Computed values

formula, system, functional, remark, min E_seg vs. substitutional solute in bulk Mo (E_seg < 0: segregation favored) [eV]
P at the bcc Mo Σ19 (116)[1-10] symmetric tilt boundary, one solute atom per 0.61 nm², DFT-PBEsol, the same calculation in r2SCAN missed its lab check, -2.38